Calculated properties

formula, system, theory, remark, result
"freestanding ZrO2 membrane with (100) faces and 8 cation layers, derived from the tetragonal P42/nmc polymorph", "planes indexed using lattice constants 3.6, 3.6, 5.2 Å, after adsorption of 1 H2O on each face of the 37 Å² cell", r²SCAN on r²SCAN+rVV10 geometries, the same calculation in r2SCAN+rVV10 missed its lab check; it may have no barrier to the lower form; only metastable, "surface energy σ (mean of both faces, relative to the crystal and free H2O at 0 K) 0.75 J/m^2"
a free-standing (101) film of 4 cation layers cut from tetragonal (P42/nmc) Hf0.5Zr0.5O2, "indexed on a 3.6 × 3.6 × 5.2 Å cell, Hf and Zr in alternate planes, bare", LDA on r²SCAN+rVV10 geometries, not checked against measurements, surface energy σ (mean of both faces) 1.44 J/m^2; energy with respect to the bulk monoclinic (P21/c) phase 591.4 meV per cation; energy of the parent bulk crystal relative to the bulk monoclinic (P21/c) phase 84.7 meV per cation; abs. face-to-face vacuum-level offset 0.01 eV
vacuum-separated HfO2 (010) slab containing 4 cation planes and constructed from the nonpolar orthorhombic structure (space group Pbcn), "Miller indices referred to a 4.9 × 5.7 × 5.2 Å cell, clean surface", LDA on r²SCAN+rVV10 geometries, not checked against measurements, surface energy σ (mean of both faces) 1.62 J/m^2; energy with respect to the bulk monoclinic (P21/c) phase 829.1 meV per cation; energy of the parent bulk crystal relative to the bulk monoclinic (P21/c) phase 184.9 meV per cation; abs. face-to-face vacuum-level offset 0.00 eV